First-principles data

In experiments on undoped HfO2 (monoclinic, P21/c), the band gap is 5.7 eV. At the PBE0@PBE level, the Se$_{\mathrm{O}}$ defect in HfO$_2$ [No. 164] (1 in every 18 substituted) shows a calculated maximum bandgap in the neighbourhood of the Fermi energy of 5.403 eV and a calculated energy separation between the highest filled and lowest empty states of 5.403 eV. According to PET-OMat-S (machine-learned potential), the C$_3$GeSi$_3$Sn(11-20) surface [No. 156] (slab thickness = 6.8 Å) has a surface energy γ of 1.0 J m⁻². At the DFT-PBEsol level, the Ga$_2$NP(11-20) surface [No. 156] (slab thickness = 7.0 Å) shows a surface energy γ of 0.4 J m⁻². At the DFT-PBEsol level, Rb2NaAgTi2O6 [C2] shows a Debye temperature from elastic constants of 247.0 K. At the DFT (r2SCAN) level, GaMgO$_4$Sc [No. 160] shows a unit cell dimension a of 3.305 Å and a unit-cell edge length c of 25.05 Å. At the rev-vdW-DF2 level, a two-dimensional crystal of 2H-Te$_2$W (2 layers thick) shows a cleavage energy of 0.4 J m⁻². At the DFT-PBEsol level, the H$_{\mathrm{i}}^{0}$ defect in Li$_7$Mg [No. 187] (cell size N$_{atoms}$ = 48) shows a maximum host-atom displacement of 0.128 Å. According to DFT-PBEsol, the Bi$_4$Ni$_3$(001) surface [No. 12] (slab thickness = 5.4 Å) has a near-Fermi-level density of states (DOS, window half-width ≈ 0.2 eV) of 0.540 states/eV per atom. At the DFT-PBE level, the Va$_{\mathrm{O}}^{0}$ defect (3-fold site) in GeO$_8$Zr$_3$ [No. 121] (cell size N$_{atoms}$ = 24) shows an average outward breathing displacement of the defect's nearest neighbours of -0.026 Å and a maximum host-atom displacement of 0.178 Å. At the PET-OMat-S (machine-learned potential) level, AuInSeTe [R3m] shows a lowest q = 0 optical phonon frequency ν$_{opt}$ (minus sign if imaginary) of 25.09 1/cm. According to DFT (LDA), MoTaTe$_4$ [No. 187] has a near-Fermi-level density of states (DOS, window half-width ≈ 0.4 eV) of 0.447 states/eV per atom. According to DFT-PBE, the Ca$_{\mathrm{Na}}$ defect (11-fold site) in hexagonal Na$_3$Sb (1 in every 18 substituted) has a substitutional energy of 0.0 eV. According to MACE-MPA-0 (machine-learned potential), Co2TiSnO6 [R3] has a volume per atom of 11 A^3/atom. According to r2SCAN+rVV10, a neutral F interstitial in ZnCdGaAl3O8 [R3m] (28-atom cell, from the pure elements) (remark: doubtful: it includes the strain energy of another functional's geometry) has a formation energy of 1.2 eV. At the DFT-PBEsol level, the BrKO$_3$(11-20) surface [No. 160] (slab thickness = 12.1 Å) shows a CBM depth below vacuum of 2.4 eV. According to DFT (r2SCAN), the NaPSn(11-20) surface [No. 186] (slab thickness = 7.9 Å) has a surface energy γ of 0.6 J m⁻². According to DFT (r2SCAN), the α-PbO2-type GeO$_2$(100) surface (slab thickness = 6.5 Å) has a CBM depth below vacuum of 6.2 eV. At the vdW-DF2 level, the AgAl$_4$(10-11) surface [No. 166] (slab thickness = 5.0 Å) shows a WF of 4.2 eV. According to WC, the Va$_{\mathrm{Al}}^{0}$ defect in Al$_2$GaLa$_3$O$_9$ [No. 164] (supercell size: 45 atoms, reference: pure elements) (remark: doubtful: it includes the strain energy of another functional's geometry) has a formation energy of 12.1 eV. According to vdW-DF, rhombohedral CdO$_3$Sn has a formation enthalpy of -1.5 eV per atom. According to hybrid DFT (HSE06), the Pb$_{\mathrm{In}}$ defect (next to 4 As) in As$_2$In$_3$P [No. 119] (16.7% Pb-doped, under -1.5% (001) epitaxial strain) has a calculated energy separation between the highest filled and lowest empty states of 0.000 eV. According to hybrid DFT (HSE06), the zinc blende Sn$_{0.5}$Ge$_{0.5}$(110) surface (4.3 Å layer with hydrogen surface passivation) has a CBM depth below vacuum of 3.0 eV. According to DFT (r2SCAN), A15 GeNb$_3$ [No. 223] has a max. Γ phonon freq. (computed cell) of 195.8 1/cm. At the DFT (r2SCAN) level, Pd$_5$Ti$_3$ [No. 123] (remark: doubtful: it includes the strain energy of another functional's geometry) shows a formation enthalpy of -0.6 eV per atom.